Compound; Case; Theory; Remark; Result
(100) silicon substrate, originally bare with buckled dimers in a p(2×2) pattern, that has taken up 6.8 × 10¹⁴ HCl/cm²; recoil ejection of Cl from the surface, outermost Cl coordinated to 1 Si of the surface, kicked straight out along the normal, lateral cell area 1.18 nm², 0 K; HSE06 on r2SCAN geometries; the same calculation in r2SCAN missed its lab check on differences between elements' cohesive energies; vertical dissociation energy for removing a neutral chlorine atom at fixed geometry 4.42 eV
Si0.5Ge0.5(100)-(2×1), with one H on each dimer atom, then modified (added O: 3.3 per nm²); recoil ejection of SiHO from the surface, kick along the outward normal to the group SiHO as a whole with ligands that it shared with its neighbours, which has 1 Si-Ge, 1 Si-O and 1 O-Si bonds to the surface and whose Si lies 1.36 Å below the highest atom, 1.22 nm² cell at 0 K; r2SCAN meta-GGA; not checked against measurements; frozen-geometry removal energy E_rem of neutral SiHO 9.68 eV
rearranged form of amorphous HfO2 with F, then modified (O replaced by 2 F: 3.3 per nm²); recoil ejection of HfF from the surface, outward-normal kick to the whole HfF group, 1 Hf-O and 5 Hf-F bonds to the surface, Hf 2.21 Å below the highest atom, 1.19 nm² cell, 0 K; PBEsol on r2SCAN geometries; "not checked against measurements; a learned potential made the glass"; frozen-geometry removal energy E_rem of neutral HfF 20.93 eV
AlN(0001), with NH2 on three in four of the top Al atoms and NH3 on the rest; recoil ejection of NH3 from the surface, kick along the outward normal to the group NH3 as a whole, which has 1 N-Al bond to the surface and whose N lies 0.61 Å below the highest atom, 1.00 nm² cell at 0 K; HSE06 on r2SCAN geometries; not checked against measurements; frozen-geometry removal energy E_rem of neutral NH3 2.27 eV
GaAs(100)-(2×2), ending in As-S pairs; recoil ejection of S from the surface, 0 K, 1.28 nm² cell, S kicked outward along the normal, 2 S-Ga and 1 S-As bonds to the surface, 0.35 Å below the topmost atom; RPBE on r2SCAN geometries; not checked against measurements; vertical dissociation energy for removing a neutral sulfur atom at fixed geometry 5.28 eV
initially bare Mo(100), then modified (added S: 7.6 per nm²); recoil ejection of Mo from the surface, kick along the outward normal to the Mo atom, which has 9 Mo-Mo and 4 Mo-S bonds to the surface and lies 1.25 Å below the highest atom, 0.79 nm² cell at 0 K; r2SCAN+rVV10 on r2SCAN geometries; the same calculation in r2SCAN missed its lab check on differences between elements' cohesive energies; vertical dissociation energy for removing a neutral molybdenum atom at fixed geometry 7.20 eV
H-terminated Ge(111) (one H per surface Ge atom); recoil ejection of Ge from the surface, outward normal recoil of Ge (4 Ge-Ge surface bonds, depth 2.34 Å below the top atom), cell area 1.25 nm², 0 K; RPBE on r2SCAN geometries; the same calculation in r2SCAN missed its lab check on differences between elements' cohesive energies; vertical dissociation energy for removing a neutral germanium atom at fixed geometry 6.48 eV
bare MgO(100) modified by 2:1 F-for-O replacement (2.8/nm²); recoil ejection of MgF from the surface, kick along the outward normal to the group MgF as a whole with ligands that it shared with its neighbours, which has 3 Mg-F and 1 F-Mg bonds to the surface and whose Mg is outermost, 1.41 nm² cell at 0 K; HSE06 on r2SCAN geometries; not checked against measurements; frozen-geometry removal energy E_rem of neutral MgF 11.11 eV